Within PBEsol, tetragonal TaTi$_3$P$_2$ [I4mm, No. 107] is found to have a bulk modulus B$_0$ of 186 GPa.
Within HSE06, orthorhombic CsCuSe [Cmcm, No. 63] is found to have a calculated minimum direct band gap of 2.801 eV and a directionally averaged hole effective mass (harmonic mean) of 0.679 m₀.
trigonal Sr$_2$MgS$_3$ [P$\bar{3}$m1, No. 164] was studied in WC, where its elastic tensor component C$_{13}$ equals 38.82 GPa, its elastic tensor component C$_{33}$ equals 100.9 GPa, its elastic tensor component C$_{44}$ equals 43.21 GPa, its isotropic Poisson ratio (VRH) equals 0.253, its v$_L$ (polycrystal) equals 5.501 km s⁻¹ and its transverse acoustic velocity v$_T$ in polycrystalline form equals 3.164 km s⁻¹.
orthorhombic VPd$_2$Cu [Fmmm, No. 69] was studied in OFR2, where its magnetic moment equals 0.00 μB per atom.
tetragonal WRu$_5$Al$_4$ [P4/mmm, No. 123] (at 5 gigapascals) was studied in PBEsol, where its density of states within about 0.2 eV of the Fermi energy equals 0.706 states/eV per atom.
monoclinic Bi$_3$SbSe$_2$Te$_4$ [Pm, No. 6] ((010) biaxial strain, ε$_∥$ = +2%, ε$_⊥$ = 0) was studied in HSE06+D3, where its average nearest-neighbor distance equals 2.993 Å, its minimum distance from Se to its nearest neighbors equals 3.012 Å and its longest Se–X distance (X = first-shell neighbor) equals 3.172 Å.
NbW2S5Te [Cm] (-1% biaxial strain in the (010) plane) was studied in r2SCAN+D3(BJ), where its longest W–X distance (X = first-shell neighbor) equals 2.709 Å and its out-of-plane strain normal to (010) equals 0.295 %.
AuCu2Sn4 [C2/m] was studied in HISS, where its volume per atom equals 20.9 Å3/atom.
L12 Pd$_3$Pb was studied in BLYP, where its density of states within about 0.2 eV of the Fermi energy equals 0.330 states/eV per atom and its average band velocity magnitude at E$_F$ equals 2.451 10⁵ m/s.
orthorhombic Hf$_2$Zr$_2$CrN$_5$ [Immm, No. 71] (ferromagnetic) was studied in HSE06, where its calculated electronic band gap equals 0.00 eV.
Within PET-OMat-S (machine-learned potential), tetragonal CrCo$_2$PdN [P4/mmm, No. 123] (+0.8% uniaxial strain parallel to [001]) is found to have a volume per atom of 11.1 Å3/atom.
rhombohedral Ba$_2$TlVO$_6$ [R$\bar{3}$, No. 148] (at the lattice parameters of Ba$_2$TlNbO$_6$) was studied in PET-OMAD-S (machine-learned potential), where its elastic tensor component C$_{44}$ equals 38.29 GPa, its isotropic Poisson ratio (VRH) equals 0.331, its v$_L$ (polycrystal) equals 4.384 km s⁻¹, its transverse acoustic velocity v$_T$ in polycrystalline form equals 2.206 km s⁻¹ and its Debye temperature (elastic) equals 300.0 K.